Relaxed structures from a DFT study of trisilylamine adsorbed on hydroxylated monoclinic HfO2(001), with 7.6 bridging OH per nm²

They can include metastable forms and reference structures, such as a clean host or a free molecule. Learned potentials proposed many of the starting structures, and made any amorphous part.

A slab (H25Hf32NO72Si3), relaxed in r2SCAN+rVV10 with the first 36 atoms held:
133
Lattice="10.179 0 0 0 10.3684 0 0 0 32" pbc="T T F"
H 3.292 1.962 5
H 8.381 1.962 5.001
H 3.289 7.146 5
H 8.379 7.145 5
O 3.831 1.323 5.473
O 8.92 1.323 5.473
O 3.829 6.508 5.472
O 8.919 6.507 5.472
H 0.565 0.193 5.641
H 5.654 0.192 5.641
H 0.564 5.377 5.64
H 5.653 5.374 5.643
O 4.339 3.885 5.775
O 9.429 3.885 5.775
O 4.34 9.069 5.774
O 9.429 9.069 5.774
O 1.188 0.791 6.1
O 6.277 0.791 6.099
O 1.187 5.975 6.099
O 6.276 5.973 6.1
Hf 2.993 4.966 6.691
Hf 8.083 4.966 6.691
Hf 2.994 10.15 6.691
Hf 8.083 10.15 6.691
Hf 5.069 2.405 6.925
Hf 10.159 2.406 6.925
Hf 5.069 7.59 6.924
Hf 10.158 7.59 6.924
O 1.733 3.438 7.218
O 6.823 3.437 7.218
O 1.733 8.621 7.218
O 6.823 8.621 7.218
O 3.591 1.225 8.029
O 8.681 1.225 8.029
O 3.591 6.409 8.028
O 8.681 6.409 8.028
O 4.038 3.888 8.311
O 9.124 3.89 8.313
O 4.035 9.07 8.307
O 9.123 9.07 8.308
O 5.904 1.644 8.833
O 0.811 1.653 8.84
O 0.807 6.837 8.845
O 5.905 6.827 8.837
Hf 2.464 2.777 9.202
Hf 7.549 2.777 9.202
Hf 2.464 7.954 9.198
Hf 7.556 7.952 9.202
Hf 4.695 0.217 9.649
Hf 9.79 0.215 9.648
Hf 4.708 5.399 9.659
Hf 9.79 5.399 9.663
O 1.311 4.281 9.928
O 6.383 9.435 9.94
O 1.306 9.451 9.928
O 6.397 4.269 9.952
O 3.128 1.327 10.594
O 8.216 1.327 10.588
O 3.132 6.511 10.602
O 8.21 6.511 10.628
O 3.629 3.839 10.87
O 8.715 3.844 10.874
O 3.622 9.018 10.868
O 8.708 9.015 10.866
O 0.347 0.877 11.531
O 5.453 0.897 11.516
O 5.453 6.085 11.549
O 0.347 6.061 11.556
Hf 2.066 4.945 11.821
Hf 7.155 4.95 11.846
Hf 2.047 10.124 11.809
Hf 7.151 10.14 11.792
Hf 4.29 2.394 12.261
Hf 9.393 2.411 12.257
Hf 4.264 7.573 12.267
Hf 9.361 7.57 12.286
O 0.915 3.449 12.555
O 5.987 3.466 12.586
O 0.85 8.671 12.595
O 5.931 8.71 12.636
O 7.816 1.276 13.148
O 2.714 1.271 13.157
O 2.704 6.463 13.177
O 7.754 6.469 13.266
O 8.304 3.95 13.445
O 3.2 3.953 13.44
O 3.153 9.124 13.422
O 8.254 9.133 13.416
O 5.009 1.723 14.229
O 10.095 1.77 14.244
O 4.98 6.953 14.268
O 10.044 6.978 14.263
Hf 1.704 2.743 14.509
Hf 6.787 2.717 14.493
Hf 1.654 7.946 14.541
Hf 6.708 8.001 14.496
Hf 8.857 0.216 14.746
Hf 3.742 0.2 14.776
Hf 3.718 5.414 14.83
Hf 8.897 5.398 14.858
O 0.554 4.42 15.144
O 5.549 4.321 15.232
O 0.504 9.625 15.288
O 5.572 9.62 15.34
H 6.22 10.326 15.608
O 7.432 1.197 15.687
O 2.413 1.29 15.713
H 6.147 4.931 15.698
H 1.107 5.03 15.681
O 2.297 6.458 15.705
H 1.128 10.243 15.725
O 8.023 3.76 15.896
O 7.306 6.446 15.851
O 2.93 9.005 15.944
O 8.05 8.963 15.883
O 2.899 3.838 16.002
H 3.431 3.19 16.47
H 9.302 5.842 16.732
H 3.292 8.469 16.654
H 8.078 3.538 16.827
H 7.745 9.195 16.77
H 4.68 5.974 16.861
Si 7.875 6.534 17.453
H 8.858 7.499 18.014
N 6.416 7.412 18.143
H 7.723 5.241 18.178
Si 4.87 6.69 18.157
H 3.781 7.693 18.264
H 7.452 9.83 18.446
H 4.655 5.652 19.198
Si 6.753 8.739 19.191
H 5.472 9.29 19.702
H 7.615 8.388 20.347

A slab (H25Hf32NO72Si3), relaxed in r2SCAN+rVV10 with the first 36 atoms held:
133
Lattice="10.179 0 0 0 10.3684 0 0 0 32" pbc="T T F"
H 3.292 1.962 5
H 8.381 1.962 5.001
H 3.289 7.146 5
H 8.379 7.145 5
O 3.831 1.323 5.473
O 8.92 1.323 5.473
O 3.829 6.508 5.472
O 8.919 6.507 5.472
H 0.565 0.193 5.641
H 5.654 0.192 5.641
H 0.564 5.377 5.64
H 5.653 5.374 5.643
O 4.339 3.885 5.775
O 9.429 3.885 5.775
O 4.34 9.069 5.774
O 9.429 9.069 5.774
O 1.188 0.791 6.1
O 6.277 0.791 6.099
O 1.187 5.975 6.099
O 6.276 5.973 6.1
Hf 2.993 4.966 6.691
Hf 8.083 4.966 6.691
Hf 2.994 10.15 6.691
Hf 8.083 10.15 6.691
Hf 5.069 2.405 6.925
Hf 10.159 2.406 6.925
Hf 5.069 7.59 6.924
Hf 10.158 7.59 6.924
O 1.733 3.438 7.218
O 6.823 3.437 7.218
O 1.733 8.621 7.218
O 6.823 8.621 7.218
O 3.591 1.225 8.029
O 8.681 1.225 8.029
O 3.591 6.409 8.028
O 8.681 6.409 8.028
O 4.034 3.889 8.313
O 9.128 3.888 8.311
O 4.033 9.07 8.307
O 9.125 9.07 8.307
O 0.814 1.645 8.833
O 5.901 1.652 8.839
O 0.816 6.827 8.837
O 5.896 6.837 8.845
Hf 2.46 2.777 9.203
Hf 7.553 2.776 9.201
Hf 2.466 7.951 9.202
Hf 7.554 7.954 9.198
Hf 4.7 0.215 9.648
Hf 9.785 0.217 9.649
Hf 4.701 5.399 9.663
Hf 9.797 5.398 9.659
O 6.4 4.28 9.928
O 1.293 9.435 9.94
O 6.395 9.451 9.928
O 1.307 4.269 9.952
O 3.127 1.327 10.588
O 8.218 1.327 10.594
O 3.121 6.511 10.628
O 8.222 6.511 10.602
O 3.625 3.844 10.874
O 8.719 3.839 10.87
O 3.618 9.015 10.866
O 8.711 9.018 10.868
O 0.364 0.897 11.515
O 5.436 0.878 11.53
O 0.363 6.085 11.549
O 5.437 6.062 11.556
Hf 7.155 4.945 11.821
Hf 2.065 4.95 11.846
Hf 2.061 10.14 11.792
Hf 7.136 10.124 11.809
Hf 4.303 2.411 12.258
Hf 9.379 2.394 12.261
Hf 4.271 7.57 12.286
Hf 9.353 7.573 12.267
O 6.004 3.449 12.555
O 0.897 3.466 12.586
O 0.841 8.711 12.636
O 5.938 8.671 12.595
O 2.727 1.276 13.147
O 7.803 1.271 13.157
O 7.792 6.463 13.177
O 2.664 6.469 13.266
O 3.214 3.95 13.445
O 8.29 3.952 13.44
O 3.164 9.132 13.416
O 8.242 9.124 13.423
O 10.099 1.722 14.229
O 5.006 1.77 14.243
O 4.954 6.977 14.263
O 10.069 6.953 14.268
Hf 1.697 2.717 14.493
Hf 6.793 2.743 14.509
Hf 6.743 7.946 14.541
Hf 1.618 8 14.495
Hf 3.767 0.216 14.746
Hf 8.831 0.2 14.776
Hf 8.808 5.414 14.83
Hf 3.807 5.398 14.858
O 5.643 4.419 15.145
O 0.459 4.319 15.233
O 0.481 9.619 15.34
O 5.594 9.624 15.289
H 1.129 10.324 15.608
O 2.345 1.199 15.687
O 7.503 1.29 15.712
H 1.056 4.926 15.703
H 6.196 5.03 15.681
O 7.386 6.458 15.704
H 6.217 10.241 15.728
O 2.932 3.76 15.896
O 2.216 6.447 15.851
O 2.959 8.963 15.883
O 8.019 9.006 15.945
O 7.987 3.84 16.002
H 8.52 3.191 16.468
H 4.211 5.844 16.732
H 8.385 8.466 16.651
H 2.991 3.53 16.825
H 2.653 9.194 16.77
H 9.766 5.974 16.855
Si 2.784 6.534 17.454
H 3.766 7.5 18.017
N 1.325 7.41 18.142
H 2.633 5.24 18.179
Si 9.959 6.685 18.154
H 8.869 7.688 18.264
H 2.351 9.832 18.433
H 9.745 5.643 19.19
Si 1.655 8.742 19.183
H 0.371 9.292 19.69
H 2.516 8.402 20.343

A slab (H25Hf32NO72Si3), relaxed in r2SCAN+rVV10 with the first 36 atoms held:
133
Lattice="10.179 0 0 0 10.3684 0 0 0 32" pbc="T T F"
H 3.292 1.962 5
H 8.381 1.962 5.001
H 3.289 7.146 5
H 8.379 7.145 5
O 3.831 1.323 5.473
O 8.92 1.323 5.473
O 3.829 6.508 5.472
O 8.919 6.507 5.472
H 0.565 0.193 5.641
H 5.654 0.192 5.641
H 0.564 5.377 5.64
H 5.653 5.374 5.643
O 4.339 3.885 5.775
O 9.429 3.885 5.775
O 4.34 9.069 5.774
O 9.429 9.069 5.774
O 1.188 0.791 6.1
O 6.277 0.791 6.099
O 1.187 5.975 6.099
O 6.276 5.973 6.1
Hf 2.993 4.966 6.691
Hf 8.083 4.966 6.691
Hf 2.994 10.15 6.691
Hf 8.083 10.15 6.691
Hf 5.069 2.405 6.925
Hf 10.159 2.406 6.925
Hf 5.069 7.59 6.924
Hf 10.158 7.59 6.924
O 1.733 3.438 7.218
O 6.823 3.437 7.218
O 1.733 8.621 7.218
O 6.823 8.621 7.218
O 3.591 1.225 8.029
O 8.681 1.225 8.029
O 3.591 6.409 8.028
O 8.681 6.409 8.028
O 4.035 3.888 8.313
O 9.124 3.888 8.313
O 4.034 9.071 8.31
O 9.123 9.071 8.311
O 0.813 1.646 8.836
O 5.904 1.643 8.835
O 0.813 6.83 8.837
O 5.903 6.828 8.836
Hf 2.462 2.773 9.203
Hf 7.552 2.773 9.203
Hf 2.464 7.955 9.201
Hf 7.553 7.955 9.202
Hf 4.699 0.217 9.654
Hf 9.787 0.217 9.654
Hf 4.701 5.401 9.657
Hf 9.792 5.401 9.657
O 1.304 4.267 9.943
O 6.39 4.263 9.945
O 1.298 9.444 9.941
O 6.385 9.44 9.947
O 3.129 1.327 10.595
O 8.217 1.327 10.597
O 3.129 6.51 10.601
O 8.219 6.511 10.6
O 3.626 3.839 10.879
O 8.714 3.839 10.877
O 3.622 9.019 10.873
O 8.708 9.022 10.875
O 0.358 0.898 11.53
O 5.449 0.9 11.532
O 0.36 6.082 11.541
O 5.45 6.085 11.541
Hf 2.06 4.949 11.824
Hf 7.149 4.948 11.824
Hf 2.055 10.134 11.811
Hf 7.142 10.129 11.819
Hf 4.294 2.403 12.27
Hf 9.379 2.399 12.268
Hf 4.282 7.581 12.275
Hf 9.368 7.579 12.273
O 0.884 3.479 12.597
O 5.968 3.491 12.611
O 0.852 8.694 12.619
O 5.939 8.694 12.632
O 2.718 1.282 13.163
O 7.804 1.278 13.168
O 2.707 6.467 13.182
O 7.791 6.465 13.179
O 8.276 3.953 13.445
O 3.165 9.135 13.427
O 8.254 9.129 13.437
O 3.189 3.957 13.451
O 10.094 1.749 14.262
O 5.009 1.753 14.265
O 4.976 6.953 14.288
O 10.069 6.958 14.264
Hf 1.682 2.748 14.523
Hf 6.78 2.754 14.534
Hf 6.756 7.945 14.55
Hf 1.661 7.955 14.527
Hf 3.754 0.211 14.779
Hf 8.837 0.21 14.787
Hf 3.735 5.41 14.823
Hf 8.828 5.411 14.812
O 0.495 4.389 15.256
O 5.574 4.378 15.289
O 0.482 9.588 15.341
O 5.572 9.585 15.354
O 2.407 1.284 15.71
O 7.492 1.286 15.718
H 1.097 5.031 15.69
O 2.314 6.464 15.713
O 7.446 6.473 15.721
H 6.173 4.983 15.774
H 1.108 10.199 15.782
H 6.195 10.2 15.794
O 2.908 3.826 16.007
O 8.01 3.846 16.003
O 2.922 9.022 15.97
O 8.018 9.024 15.996
H 3.491 3.159 16.381
H 8.568 8.368 16.432
H 8.539 3.201 16.479
H 3.469 8.417 16.476
H 9.989 6.158 17.07
H 4.377 5.714 17.161
H 0.744 3.262 18.037
H 0.992 7.962 18.13
Si 0.609 6.541 18.276
H 3.587 7.634 18.347
Si 3.604 6.152 18.368
N 2 5.547 18.536
H 3.059 3.157 18.806
Si 1.763 3.865 18.932
H 9.854 6.364 19.417
H 4.422 5.673 19.508
H 1.28 3.73 20.33
